Computed values

rev-vdW-DF2 gives the reaction NbCl5* + SiI3* → NbCl4* + SiClI3* on Si-terminated NbSi2(10-12) (remark: a lower path, on which other bonds change too, may exist; further bonds break past the saddle) a Nb–Cl distance in the transition state, breaking bond of 3.12 angstrom, a dTS(Cl-Si), forming bond of 2.60 angstrom, an absolute value of the transition-state imaginary frequency, frozen slab of 158 cm⁻¹, a net Bader charge of the adsorbate at the transition state of -1.44 e and a ΔZPE‡ (forward) of 0.00 eV.